Calculated properties

r2SCAN meta-GGA run on Sn2Pb2HgSe5 in Cm, No. 8 (remark: doubtful: the cell and its end members may not have kept one structure) finished: ΔH_mix relative to Sn4HgSe5 (C2/m) and Pb4HgSe5 (C2/m) = -1.752 meV per atom